Computed values

Calculations on the (10-10) facet of Sc4Rh2CoPd [R-3m, #166] (5.2 Å thin film) with hybrid DFT (HSE06) yield a workfunction of 3.41 eV. With DFT (r2SCAN), we obtain for the (1 1 0) facet of Ca2YAg [P4mm, #99] (10.3 Å thin film) a workfunction of 2.92 eV. Calculations on the (0 0 1) facet of rock-salt GaP (5.1 Å thin film) with DFT (r2SCAN) yield a workfunction of 5.39 eV. Measurements on GaP (F-43m) find a work function of 4.8 eV. With DFT (r2SCAN), we obtain for the (1 1 0) facet of Co3Ni2Si5 [P4/mmm, #123] (3.9 Å thin film) a workfunction of 5.07 eV. With mBEEF, we obtain for the (1 1 0) facet of Ta2W [Cmcm, #63] (9.4 Å thin film) a workfunction of 3.73 eV. With DFT (PBEsol), we obtain for the (100) surface of YRh2Sn [I4/mmm] (6.7 Å film) a workfunction of 3.74 eV. Calculations on a thin (001)-oriented layer of Zr3As2 (~10 Å thick) with HLE17 yield a workfunction of 4.38 eV. Calculations on the (11-20) surface of Zr2B [R3m] (6.3 Å film) with DFT (PBEsol) (remark: doubtful: the cells may differ in a second way, such as a distortion that only some of them made, so their differences needn't come from the stated change) yield a workfunction of 3.29 eV. Calculations on the (1 1 0) facet of HfTiTaPd [P4mm, #99] (11.4 Å thin film) with hybrid DFT (HSE06) yield a workfunction of 4.08 eV. With r2SCAN+SOC, we obtain for the (11-20) facet of Nb2CN [P3m1, #156] (4.6 Å thin film) a workfunction of 3.84 eV. Calculations on the (10-11) facet of Co5Ge3 [P63/mcm, #193] (5.6 Å thin film) with DFT (PBEsol) yield a workfunction of 4.64 eV. With hybrid DFT (HSE06), we obtain for the (001) surface of AgSn2Bi [Cmcm] (8.5 Å film) (remark: doubtful) a workfunction of 4.32 eV. With mBEEF, we obtain for the (0 1 0) facet of Hf3Pd2NiGaAl2 [Amm2, #38] (6.1 Å thin film) a workfunction of 4.03 eV. With DFT (PBEsol), we obtain for the (1 1 0) facet of Co5GeSi4 [P4/m, #83] (4.5 Å thin film) a workfunction of 4.79 eV. Calculations on the (10-10) facet of MgYZn [P-62m, #189] (19.3 Å thin film) with DFT (r2SCAN) yield a workfunction of 3.12 eV. With MS-B86bl, we obtain for the (11-20) facet of SrLaPt2P2 [P-3m1, #164] (8.3 Å thin film) a workfunction of 3.50 eV.